First-principles data

calcium rhodium palladium carbide (CaRh2PdC) (No. 123) by r²SCAN => width of hyperbolic range 0.00 eV, mean interband ε2 from 800 to 2500 nm 28
yttrium copper oxide (Y3CuO6) (No. 2) by r²SCAN => hole mass (at 2° from b) 0.59 m_e, hole mass (at 3° from a) 11 m_e